| crystal | symmetry | system | functional | result |
|---|---|---|---|---|
| Nb2Fe3Co | R-3m, rhombohedral | Ga_Co center, 1 in 4 | DFT (PBEsol) | D(E) averaged from about 0.4 eV below to about 0.4 eV above EF 1.242 states/eV per atom; spin polarisation of the electronic states near the Fermi level 2.50 %; net spin magnetisation per cell 11.62 μ_B; largest local magnetic moment (spin contribution) 1.234 μ_B |
| IrZnIn2 | P6_3/mmc, hexagonal | neutral Ne_i center, 32-atom cell | DFT (PBEsol) | D(E) averaged from about 0.4 eV below to about 0.4 eV above EF 0.233 states/eV per atom |
| Ba6PdAu2Ag | R3, rhombohedral | neutral V_Au center (next to 6 Ba and 1 Pd), 30-atom cell | DFT (PBEsol) | D(E) averaged from about 0.4 eV below to about 0.4 eV above EF 0.758 states/eV per atom |
| La2CuAl3 | P6_3/mmc, hexagonal | neutral V_Cu center, 36-atom cell | r2SCAN meta-GGA | D(E) averaged from about 0.4 eV below to about 0.4 eV above EF 0.533 states/eV per atom |